DFT results

At the HSE06 on r2SCAN geometries level, an O atom (bonded to 4 Zn; 2.55 Å from the defect) at an O vacancy (charge +2; the missing O was bonded to 1 In and 3 Zn; nearest metals Zn at 2.4 Å, Zn at 2.5 Å, Zn at 2.7 Å, Zn at 3.1 Å and In at 3.1 Å) in amorphous InZnO_x (In/Zn = 1/5) (remark: such values missed their lab check; a learned potential made the glass; includes a lasting rearrangement of the glass) shows a ¹⁷O quadrupolar coupling constant C_Q of -2.29 MHz.
According to LAK on r2SCAN geometries, an O atom (bonded to 2 In and 1 Ga; 3.88 Å from the defect) at an O vacancy holding one H (charge -1; as H on metal; the missing O was bonded to 3 Ga; nearest metals Ga at 1.6 Å, In at 2.2 Å, Ga at 2.3 Å, Ga at 2.9 Å and Ga at 3.4 Å) in amorphous InGaO_x (In/Ga = 1/2) (remark: such values missed their lab check; a learned potential made the glass; metals trap two of the electrons, and in HSE06 such forms are almost never as stable as charge +1) has a ¹⁷O quadrupolar coupling constant C_Q of 5.54 MHz.
At the r2SCAN+rVV10 level, the reaction O(surface) + Cl2(g) → 2 Cl(surface) + 1/2 O2(g) on α-MoO3(010) (initially bare) after replacement of 5.4 O/nm² with 2 Cl per O (1.29 nm² surface cell) (remark: not checked against measurements; a rebuilt layer, which a real surface needn't reach; the slab may be too thin) shows an average reaction energy from zero to this coverage of 0.37 eV.
At the r2SCAN+rVV10 level, a regular Si-N bond near the interface of nitrided SiO2 on the polar faces of 4H-SiC (0.3 Å into the amorphous SiO2 from interface 1, the Si face, (0001), of 4H-SiC against nitrided SiO2, total charge 0, reaction: Si-N + HF → Si-F + H-N) (remark: one path at one site in one model; an end point may not be fully relaxed; the path dips below its start; not checked against measurements) shows a formation energy of the initial state from the neutral site and gas-phase HF of 0.29 eV.